Computed values

HSE06-D3(BJ)//r2SCAN+rVV10 predicts that the etch step COF2(g) → COF (on 1 Al and 1 O) + F (on 1 Al), with the surface's O-Al parted (COF2 breaking its C-F bond) on bare a-Al2O3 (1.11 nm² cell) (remark: one patch of a glass that a learned potential made) has a calculated electronic band gap of the thin slab prior to the step, with surface states included of 5.36 eV, a highest occupied level of the slab relative to the vacuum level before reaction of -8.05 eV, a lowest unoccupied orbital energy of the initial slab on the absolute vacuum scale of -2.69 eV and a calculated band gap of the thin slab with adsorbed products, including surface states of 5.50 eV.
transition-state theory on r2SCAN+rVV10 predicts that the reaction O-Mn(EtCp)* + NH3 → O-Mn(NH2)* + EtCpH (co-reactant's ligand exchange; following O-H* + Mn(EtCp)2 → O-Mn(EtCp)* + EtCpH; the grafted Mn is bonded to one O and one OH of the surface) on hydroxylated α-cristobalite SiO2(101) with 4.9 single silanols per nm² (1.63 nm² cell) (remark: this method missed its lab check on barriers; a lower path may exist) has a log10 of the reaction rate per free site in s⁻¹ from the gas at 1 Torr and 200 °C of -1.7, a log10 of the reaction rate per free site in s⁻¹ from the gas at 1 Torr and 300 °C of -1.1, a log10 of the reaction rate per free site in s⁻¹ from the gas at 1 Torr and 400 °C of -0.6, a log10 of the rate constant in s⁻¹ from the adsorbed state at 100 °C of -4.2, a log10 of the rate constant in s⁻¹ from the adsorbed state at 200 °C of -0.7 and a log10 of the rate constant in s⁻¹ from the adsorbed state at 300 °C of 1.5.
DFT-HSE06 gives Si3≡C• + CH3 near the polar-face SiO2/4H-SiC interface (0.9 Å into the 4H-SiC from interface 2, the C face, (000-1), of 4H-SiC against SiO2) (remark: one site in one model; its depth differs with its charge) a total spin magnetic moment (q = 0) of 0.00 μB.
harmonic transition-state theory on r2SCAN+rVV10//rev-vdW-DF2 predicts that the reaction Zr(MeCp)(CH3)* → Zr(CH3)* + (MeCp)* on Si-terminated ZrSi2(021) (axes c < a < b) (remark: the same calculation in rev-vdW-DF2 missed its lab check on barriers; no saddle was found on the path) has a decadic logarithm of the forward rate coefficient in s⁻¹ at 200 °C of -5.2, a decadic logarithm of the forward rate coefficient in s⁻¹ at 300 °C of -1.6, a decadic logarithm of the forward rate coefficient in s⁻¹ at 400 °C of 1.0 and a log10 of the reverse rate constant in s⁻¹ at 300 °C, per site at unit coverages of 6.8.
DD-RSH-CAM gives a substitutional Cu impurity at the Y site in Al5Y3O12 garnet (remark: this charge state isn't settled) a shortest Cu–O separation, defect charge +4 of 1.92 angstrom, an off-center displacement of Cu (charge state +4) of 0.68 angstrom, a shortest Cu–O separation, defect charge +3 of 1.96 angstrom, an off-center displacement of Cu (charge state +3) of 0.77 angstrom, a shortest Cu–O separation, defect charge +1 of 1.90 angstrom and an off-center displacement of Cu (charge state +1) of 0.88 angstrom.
DFT-r2SCAN gives a substitutional Os impurity at the Si site in 4H-SiC (4H polytype, charge 0, on the Si site with 4 C at 1.89 to 1.90 Å) (remark: such values missed their lab check; the frozen core may make Si's shifts 10 to 20% too large) an initial-state chemical shift of the Si 2p binding energy with respect to the defect-free host, averaged over 11 atoms located 3.1 Å from the center of the defect of -0.05 eV.
r2SCAN+rVV10 gives an isolated W adatom on Mo(110) with 25% Pb in the top layer (remark: the adatom is metastable, as it's lower once it enters or rearranges the surface; the added element's arrangement is assumed) a nearest-neighbor Mo distance at the lowest-energy site of 2.43 angstrom, an elevation above the unadsorbed surface's outermost atom at the energetically lowest site of 1.01 angstrom, a QTAIM (Bader) charge at the minimum-energy site of -0.14 e and an absolute Hirshfeld spin moment of the adatom at its most stable site of 0.00 μB.
RPBE predicts that a Ge dangling bond (backed by two Ge and one O) near the interface of GeO2 on Ge(001) (0.9 Å into the Ge from interface 1, total charge 0, reaction: among the atoms of Ge-Cl + H2O, a step that breaks Ge-Cl and O-H and forms Ge-O, Ge-Cl, Ge-O and O-H) (remark: one path at one site in one model; may include a change elsewhere in the stack; not checked against measurements) has an energy of the reaction's starting structure, taking the isolated uncharged passivated site plus H2O in vacuum as zero of 0.38 eV and an energy of the reaction end point, taking the isolated charge-neutral passivated site plus H2O(g) as zero of 0.20 eV.
DFT-r2SCAN gives an O atom (bonded to 4 In; 3.76 Å from the defect) at interstitial H (charge -1; as H on metal; nearest metals Ga at 1.6 Å, In at 2.3 Å, In at 3.0 Å, Ga at 3.4 Å and In at 3.5 Å) in amorphous oxide of In and Ga in the atomic ratio 3:1 (remark: such values missed their lab check; a learned potential made the glass; usually not the lowest form at this charge; includes a lasting rearrangement of the glass) a C_Q(¹⁷O) of -2.94 MHz and a η_Q of 0.51.
DFT-PBEsol gives Y_1 on monolayer MoTe2 (remark: the same calculation in r2SCAN+rVV10 missed its lab check on metal adatoms; a closer site of lower spin may have been missed) a ΔE_ads from the free atom (negative = exothermic) of -2.190 eV.
DFT-PBEsol gives In solute atom at a CSL interface of Cu(111) and Ti(0001) (one solute atom per 0.66 nm², matched at 4:3 surface cells, rotated by 30°, Ti strained by -0.6% and -0.6%) (remark: the same calculation in r2SCAN missed its lab check; an idealized interface, with no sites tried inside the Ti; the conductor would break within itself first) a Δ(2γ_int) per solute atom in the Rice-Wang model, solute on the Ti fracture surface (negative = embrittling) of -0.82 eV.
PBE0-D3(BJ) predicts that the gas-phase reaction TaMe5 + H2O → TaMe4(OH) + CH4 (remark: not checked against measurements) has an entropy of reaction at 298 K and 1 bar of -3 J/(mol K).
DFT-HSE06 predicts that Ca on Ga's site next to interstitial H in beta-Ga2O3 in C2/m (charge +1, spin 1/2, on the Ga site with 6 O at a mean 2.00 Å, about C1 symmetry) has a combined contribution of all calcium atoms to the net spin magnetisation of 0.00 electrons, a combined contribution of all gallium atoms to the net spin magnetisation of -0.01 electrons, a combined contribution of all hydrogen atoms to the net spin magnetisation of 0.00 electrons and a combined contribution of all oxygen atoms to the net spin magnetisation of 1.02 electrons.
harmonic transition-state theory on r2SCAN+rVV10//rev-vdW-DF2 predicts that the reaction Cu(P(CH3)3)(Cp)* → Cu(Cp)* + P(CH3)3* on Al-terminated θ-CuAl2(001) precovered with 15.9 Al per nm² (1.83 nm² cell) (remark: the same calculation in rev-vdW-DF2 missed its lab check on clean surfaces' barriers; may be too fast, as any rise to the separated fragments isn't counted) has a log10 of the reactive sticking probability at 300 °C of 0.0.
DFT-r2SCAN predicts that Cr diffusion via vacancies in orthorhombic Mo2C in Pbcn (on Mo's site, paired with a vacancy of Mo, axes a < c < b) has a Bader charge of Cr in the lowest-energy configuration of 0.93 e, a magnetic moment of the chromium atom in the minimum-energy configuration of 2.27 μB, a defect relaxation volume in the ground state of -6.4 Å^3 and a minimum Cr-C distance in the ground state of 2.03 angstrom.
optB88-vdW//rev-vdW-DF2 predicts that CH3/C54-TiSi2(111) (Si termination, Ti precoverage 17.6 nm⁻²) (1.36 nm² cell) (remark: the same calculation in rev-vdW-DF2 missed its lab check on clean surfaces; the program warned about an electronic state) has an adsorption energy (negative values indicate binding) of -2.80 eV and a ΔΔE_ads vs. clean surface (positive = weaker binding) of -0.69 eV.
DFT-r2SCAN gives the 20 O atoms (those within 4 Å of the defect) at an O vacancy with one H 4.0 Å away (charge +1; as H on metal; the missing O was bonded to 3 Ga; the metals nearest to the vacant site are Ga at 1.7 Å, Ga at 2.1 Å, Ga at 2.4 Å, Ga at 3.0 Å and Ga at 3.4 Å) in amorphous oxide of Ga and Zn in the atomic ratio 5:1 (remark: not checked against measurements; a learned potential made the glass; includes a lasting rearrangement of the glass; without the cell's charged background, about 0.2 eV higher per unit of positive charge) a mean O 1s binding energy shift in the initial-state approximation, relative to the same atoms without the defect of 0.17 eV.
r2SCAN ΔSCF gives an In atom (neighbours O at 2.11, 2.11, 2.12, 2.14, 2.20 and 2.38 Å; nearest metal Zn at 3.03 Å) in amorphous 1:2:1 indium-gallium-zinc oxide (defect-free, quenched sample 7) (remark: not checked against measurements; a learned potential made the glass) an In 3d core-level binding energy shift relative to the In average in the defect-free film of -0.38 eV.
r2SCAN ΔSCF on r2SCAN+rVV10 geometries gives a surface Hf atom (bonded to 6 O, and to N of the adsorbate; 1.9 Å below the adsorbate-free surface's top heavy atom) beside intact adsorbed Hf(NEtMe)4 on hydroxylated monoclinic HfO2(-111), with 2.3 terminal OH, 2.3 bridging OH and 2.3 H2O per nm² (coverage 0.76 per nm²) (remark: its lab check passed, but had no case like this; at best metastable, as a reacted form is lower; a bond of the surface opens; less sure for a transition metal in a compound) a Hf 4f7/2 core-level shift with respect to the substrate line of 0.10 eV, a Hf 4f7/2 initial-state shift vs. the substrate line of 0.16 eV and a relaxation contribution to the Hf 4f7/2 chemical shift with respect to the substrate peak of -0.06 eV.
DD-r2SCAN predicts that a pair made of a substitutional Ti impurity at the Zr site and a substitutional C impurity at the O site in m-ZrO2 (in its lowest form at each charge) (remark: not checked against measurements) has a relaxation volume (charge state -2, electron reservoir at the VBM) of 4.9 Å^3, a relaxation volume in charge state -2 with the Fermi level at the conduction band minimum of 4.3 Å^3, a ∂E^f/∂ε_biax, (001) plane, tensile ε > 0, q = -2, E_F = VBM of -59 meV/% and a linear coefficient of E_f(ε) for uniaxial stress in the [100] direction, ε > 0 in tension, charge state -2, ε_F at the VBM of -106 meV/%.
RPBE on rescaled rev-vdW-DF2 geometries predicts that the ferromagnetic Ni(100) surface with one top-plane Ni atom replaced by Pt (remark: the same calculation in rev-vdW-DF2 missed its lab check on pure metals) has a formation energy of substitutional Pt on the Ni site, referenced to solid Pt and ferromagnetic solid Ni of -0.50 eV and an energy change on moving the impurity to this site from an equivalent site 5.2 Å below the surface of -0.29 eV.
r2SCAN+rVV10 gives wurtzite GaN co-doped with Mg (16.7% of cation sites) and Ta (8.33% of cation sites) (stress-free, one quasi-random Ga36Mg8Ta4N48 cell, uniform polarization reversal through the layered hexagonal structure) (remark: this method missed its lab check; real films switch at far lower fields) a homogeneous-switching coercive field from the path's steepest slope, forward of 32.4 MV/cm and an intrinsic switching field from the maximum slope of the energy path, backward of 30.9 MV/cm.
transition-state theory on r2SCAN+rVV10 gives the etch step HCl(g) → Cl (on 1 Ti) + H (on 1 O), with the surface's Ti-F formed (HCl splitting its H-Cl bond, starting over Ti and O) on fluorinated anatase-phase TiO2(001) with 4.7 nm⁻² of terminal F (1.28 nm² cell) (remark: not checked against measurements) a log10 of the reaction rate per free site (s⁻¹) from the gas at 1 Torr and 250 °C of 4.2, a log10 of the reaction rate per free site (s⁻¹) from the gas at 1 Torr and 600 °C of 3.9, a log10 of the rate constant (s⁻¹) from the adsorbed state at 25 °C of 10.8, a log10 of the rate constant (s⁻¹) from the adsorbed state at 250 °C of 11.7 and a log10 of the rate constant (s⁻¹) from the adsorbed state at 600 °C of 12.1.
harmonic transition-state theory on rev-vdW-DF2 gives the reaction Al(Me-amd)* → Al* + Me-amd* on Al-terminated Ni2Al3(10-11) (Me-amd: N,N'-dimethylacetamidinate) (remark: this method missed its lab check on barriers) a decadic logarithm of the forward rate coefficient in s⁻¹ at 200 °C of 6.4, a decadic logarithm of the forward rate coefficient in s⁻¹ at 300 °C of 7.6, a decadic logarithm of the forward rate coefficient in s⁻¹ at 400 °C of 8.4 and a log10 of the reverse rate constant in s⁻¹ at 300 °C, per site at unit coverages of 2.4.
DFT-r2SCAN gives the Co-S complex formed by replacing two Cu atoms with one Co and one S in cubic Cu in Fm-3m (108-site supercell, 3.59 Å apart, on lattice sites 3.57 Å apart, sharing 4 host neighbours) a relaxation volume difference ΔΩ_rel (pair minus sum of isolated defects) of 0.0 Å^3, a maximum host-atom displacement of 0.04 angstrom, a QTAIM atomic charge q(Co) of 0.19 e, a nearest Co–Cu separation of 2.52 angstrom, an offset Δr(Co) from the lattice site of 0.03 angstrom and a QTAIM atomic charge q(S) of -0.75 e.
transition-state theory on ωB97M-V//r2SCAN+rVV10 predicts that the etch step (*N)3Si(NH2) + HF(g) + HF(g) → (*N)2SiF(NH2) + *NH + HF(g) (HF breaking the Si-N back bond, with a second HF as the proton's relay) on amorphous Si3N4 with 4.3 NH2 and 4.3 NH per nm² (at a site where one Si atom starts bonded to N at 1.73, N at 1.73, N at 1.79, N at 1.79 Å, 1.16 nm² cell) (remark: r2SCAN+rVV10 missed its lab check on barriers; a higher saddle may lie on the way; its edge-sharing tetrahedra may be unusually reactive; one patch of a glass that a learned potential made; one site of one small amorphous model; the saddle may be that of another motion; the surface is metastable, as it has a lower form) has a log10 of the rate constant (s⁻¹) from the adsorbed state at 25 °C of -1.3, a log10 of the rate constant (s⁻¹) from the adsorbed state at 250 °C of 4.6 and a log10 of the rate constant (s⁻¹) from the adsorbed state at 600 °C of 7.8.
spin-polarized r2SCAN+rVV10 on geometries relaxed without spin predicts that a shorted capacitor of polar (Pca21) Hf0.5Zr0.5O2 (001) between Ti-ended TiB2(0001) electrodes (8 cation planes thick, ordered alloy, AlB2-type TiB2 strained to fit the film, abrupt single-domain model, polarization counted from cubic fluorite, polarized from bottom to top, with one O moved from the film's outermost layer into the electrode at the bottom interface, one per 79 Å², neutral cell) (remark: the same calculation in r2SCAN+rVV10 missed its lab check; includes a change in the film far from the defect) has an energy to transfer that O atom into the electrode of 7.53 eV.
r2SCAN+rVV10//rev-vdW-DF2 predicts that the dissociation of adsorbed SiH2Cl2 into adsorbed SiH2Cl and Cl on Co/Si-terminated CoSi(100) at a preadsorbed Si coverage of 13.7 nm⁻² (1.17 nm² cell) (remark: the same calculation in rev-vdW-DF2 missed its lab check on clean surfaces' barriers; the slab's lower magnetic state isn't used) has a reaction barrier measured from the adsorbed reactant of 0.73 eV, a reverse E_a relative to isolated adsorbed products of 1.78 eV and an E_a,app (from the gas-phase reactant) of 0.32 eV.
DFT-r2SCAN gives B substituting for Ga at the Ga core of a 30° Shockley partial in cubic GaAs in F-43m (Burgers vector 1/6⟨112⟩, line along ⟨110⟩, glide plane (111), core structure: glide set, with its core atoms paired along the line, one defect per 16.0 Å of line) (remark: this method missed its lab check in Si) a binding energy to the dislocation (positive = attractive) at a Fermi level 0.18 eV above the VBM of 0.37 eV and a binding energy to the dislocation (positive = attractive) at a Fermi level 0.88 eV above the VBM of 0.37 eV.
r2SCAN+rVV10 gives a KNbO3(001) thin-film capacitor (polar tetragonal P4mm phase) with Ir-terminated IrAl(001) electrodes at zero bias (short circuit) (16 cation planes thick, ending in NbO2 below and KO above, CsCl-type IrAl strained to fit the film, abrupt single-domain model, polarized toward the top interface, reached by spontaneous reversal from the opposite polarity, at the interface that the polarization points away from) (remark: not checked against measurements; the electrode is strained by up to 6.1%) an interfacial O–Ir contact density (O in the film, Ir in the electrode) of 12.7 per nm², a minimum d(O–Ir) across the interface (film O, electrode Ir) of 2.10 angstrom, a mean separation of film O and electrode Ir atoms in contact across the interface of 2.10 angstrom, an interfacial Nb–Ir contact density (Nb in the film, Ir in the electrode) of 25.4 per nm², a minimum d(Nb–Ir) across the interface (film Nb, electrode Ir) of 2.90 angstrom and a mean separation of film Nb and electrode Ir atoms in contact across the interface of 2.90 angstrom.
DFT-PBEsol gives beryllium at the coincidence-lattice interface of copper (111) with the nitrogen-terminated (111) face of TiN (one solute atom per 0.66 nm², matched at 4:3 surface cells, rotated by 30°, TiN strained by -2.4% and -2.4%) (remark: the same calculation in r2SCAN missed its lab check; an idealized interface, with no sites tried inside the TiN) a Δ(2γ_int) per solute atom in the Rice-Wang model, solute on the Cu fracture surface (negative = embrittling) of 0.98 eV.
TASK gives a single arsenic vacancy near the interface of fully strained Al0.25Ga0.75As on (001)-oriented GaAs (5.0 Å into the Al0.25Ga0.75As from interface 1, at a site bonded to 1 Al + 3 Ga) (remark: one site in one model; the same calculation in HSE06 missed its lab check) an effective correlation energy U for defect charge q = +2 of -0.42 eV.